First-principles data

Compound & Symmetry & Method & Result \\
\hline
Ag$_6$PaCl$_{12}$ & R-3 & r2SCAN+rVV10 & zz component of the Ag electric-field-gradient tensor in its principal axis system -3.52 ×10²¹ V/m²; electric field gradient asymmetry η at the silver nucleus 0.52 \\
Ti$_6$ZnSn & P-6m2 & r²SCAN & zz component of the Zn electric-field-gradient tensor in its principal axis system 1.24 ×10²¹ V/m²; electric field gradient asymmetry η at the zinc nucleus 0.00; absolute value of eQV_zz/h at the zinc nucleus 3.66 MHz; highest Zn NQR frequency 1.10 MHz; zz component of the Sn electric-field-gradient tensor in its principal axis system 0.80 ×10²¹ V/m²; electric field gradient asymmetry η at the tin nucleus 0.00 \\
LaPd7Bi2 & I4/mmm & r²SCAN & zz component of the La electric-field-gradient tensor in its principal axis system -4.65 ×10²¹ V/m²; electric field gradient asymmetry η at the lanthanum nucleus 0.00; absolute value of eQV_zz/h at the lanthanum nucleus 23.2 MHz; highest La NQR frequency 4.96 MHz; zz component of the Bi electric-field-gradient tensor in its principal axis system -16.6 ×10²¹ V/m²; electric field gradient asymmetry η at the bismuth nucleus 0.00 \\
Na$_2$PaMoO$_6$ & C2/m & r²SCAN & zz component of the Na electric-field-gradient tensor in its principal axis system -0.48 ×10²¹ V/m²; electric field gradient asymmetry η at the sodium nucleus 0.02; absolute value of eQV_zz/h at the sodium nucleus 1.20 MHz; highest Na NQR frequency 0.602 MHz; zz component of the Mo electric-field-gradient tensor in its principal axis system 2.39 ×10²¹ V/m²; electric field gradient asymmetry η at the molybdenum nucleus 0.60 \\
ordered K$_{0.25}$Na$_{0.75}$CdF$_3$ & Im-3 & r²SCAN & zz component of the K electric-field-gradient tensor in its principal axis system 0.00 ×10²¹ V/m²; zz component of the Na electric-field-gradient tensor in its principal axis system 2.57 ×10²¹ V/m²; electric field gradient asymmetry η at the sodium nucleus 0.15; absolute value of eQV_zz/h at the sodium nucleus 6.47 MHz; highest Na NQR frequency 3.24 MHz; zz component of the Cd electric-field-gradient tensor in its principal axis system 0.27 ×10²¹ V/m² \\
CaAuGa & Pnma & r²SCAN & zz component of the Ca electric-field-gradient tensor in its principal axis system 0.80 ×10²¹ V/m²; electric field gradient asymmetry η at the calcium nucleus 0.49; absolute value of eQV_zz/h at the calcium nucleus 0.789 MHz; highest Ca NQR frequency 0.165 MHz; zz component of the Ga electric-field-gradient tensor in its principal axis system 6.02 ×10²¹ V/m²; electric field gradient asymmetry η at the gallium nucleus 0.07 \\
LaCoGe2 & Cmmm & r²SCAN & zz component of the La electric-field-gradient tensor in its principal axis system -2.94 ×10²¹ V/m²; electric field gradient asymmetry η at the lanthanum nucleus 0.60; absolute value of eQV_zz/h at the lanthanum nucleus 14.6 MHz; highest La NQR frequency 3.02 MHz; zz component of the Co electric-field-gradient tensor in its principal axis system -4.59 ×10²¹ V/m²; electric field gradient asymmetry η at the cobalt nucleus 0.32 \\
K$_2$NaAs & P6$_3$/mmc & r2SCAN+rVV10 & zz component of the K electric-field-gradient tensor in its principal axis system -0.84 ×10²¹ V/m²; electric field gradient asymmetry η at the potassium nucleus 0.00; absolute value of eQV_zz/h at the potassium nucleus 1.23 MHz; highest K NQR frequency 0.615 MHz; zz component of the Na electric-field-gradient tensor in its principal axis system 1.99 ×10²¹ V/m²; electric field gradient asymmetry η at the sodium nucleus 0.00 \\